Simulation summary

Compound & Case & Functional & Remark & ¹⁷O quadrupole coupling C_Q (eQV_zz/h) [MHz] \\
\hline
amorphous multicomponent oxide with In, Ga and Zn cations in a mole ratio of 3:2:1 & O atom (bonded to 2 In, 1 Ga and 1 Zn; 2.84 Å from the defect) at interstitial H (charge +1; as a hydroxyl; nearest metals Ga at 2.4 Å, In at 2.6 Å, Ga at 2.7 Å, Ga at 3.1 Å and Ga at 3.2 Å) & HSE06 on r2SCAN geometries & such values missed their lab check; a learned potential made the glass; includes a lasting rearrangement of the glass & -2.63 \\
amorphous multicomponent oxide with In, Ga and Zn cations in a mole ratio of 2:3:1 & O atom (bonded to 2 Ga and 1 Zn; 3.19 Å from the defect) at an O vacancy (charge +2; the missing O was bonded to 2 Ga and 1 Zn; nearest metals Ga at 1.7 Å, Ga at 2.3 Å, Zn at 2.5 Å, Ga at 3.4 Å and Zn at 3.7 Å) & HSE06 on r2SCAN geometries & such values missed their lab check; a learned potential made the glass; includes a lasting rearrangement of the glass & 6.03 \\